Computed values

Crystal & Space group & Case & Theory & Result & observed \\
\hline
CaRh$_4$Ge$_6$ & I$\bar{4}$2m & - & DFT (r2SCAN) & density 7.66 g/cm³; energy above competing phases 22 meV/atom; cohesive energy 4.86 eV/atom; states at Fermi level 0.17 per eV per atom & - \\
CsNdCdTe3 & Cmcm & - & r2SCAN+rVV10 & density 5.58 g/cm³; energy above competing phases -23 meV/atom & density = 5.596 g/cm³ (orthorhombic, X-ray density) \\
V$_6$IrAl & Pm$\bar{3}$ & - & DFT (r2SCAN) & density 8.08 g/cm³; energy above competing phases 30 meV/atom; cohesive energy 5.21 eV/atom; states at Fermi level 0.86 per eV per atom & - \\
GdCuZn$_2$ & Cmcm & - & r2SCAN+rVV10 & density 8.48 g/cm³; energy above competing phases 14 meV/atom; cohesive energy 3.27 eV/atom; states at Fermi level 0.48 per eV per atom & - \\
cubic SrF2 & Fm-3m & no spin & DFT (r2SCAN) & density 4.30 g/cm³; cohesive energy 5.41 eV/atom & SrF2 (Fm-3m): density = 4.24 g/cm³ (293 K), cohesive energy = 367.1 kcal/mol, or 5.306 eV per atom \\
Cs$_2$AgTaS$_4$ & Fddd & - & r2SCAN+rVV10 & density 4.46 g/cm³; energy above competing phases -13 meV/atom; cohesive energy 4.43 eV/atom & - \\
Cu$_4$In$_3$AlSe$_8$ & P1 & - & r2SCAN+rVV10 & density 5.56 g/cm³; energy above competing phases 3 meV/atom; cohesive energy 3.70 eV/atom & - \\
Ba$_2$O(OH)$_2$ & C2/m & - & DFT (r2SCAN) & density 5.02 g/cm³; energy above competing phases 19 meV/atom; cohesive energy 4.62 eV/atom & - \\
Sc$_2$AsS & P6$_3$/mmc & - & DFT (r2SCAN) & density 4.21 g/cm³; energy above competing phases 35 meV/atom; cohesive energy 5.31 eV/atom; states at Fermi level 0.47 per eV per atom & - \\
Fe$_4$Rh$_3$ & R$\bar{3}$m & - & DFT (r2SCAN) & density 9.54 g/cm³; energy above competing phases 188 meV/atom; cohesive energy 5.03 eV/atom; states at Fermi level 0.73 per eV per atom & - \\
Bi$_2$Se$_2$S & R$\bar{3}$m & - & r2SCAN+D4 & density 7.13 g/cm³; energy above competing phases -2 meV/atom & - \\
Ag2S3 & Fdd2 & - & DFT (r2SCAN) & density 4.39 g/cm³; energy above competing phases 85 meV/atom; cohesive energy 2.92 eV/atom & - \\